First-principles data

[r2SCAN] potassium thioantimonate (K3SbS4) (space group I-43m): mean electronic relative permittivity = 3.682, long-wavelength refractive index (mean over directions) = 1.919, birefringence (extraordinary less ordinary index) = 0.000
[PBEsol] SnSi2GeO8 (space group C2): mean electronic relative permittivity = 2.714, long-wavelength refractive index (mean over directions) = 1.647